Calculated properties

Formula & Space group & Theory & Lowest q = 0 optical phonon frequency ν_opt (minus sign if imaginary) [1/cm] \\
\hline
Sr2TiPbO6 & #123 & SevenNet-l3i5 (machine-learned potential) & -327.9 \\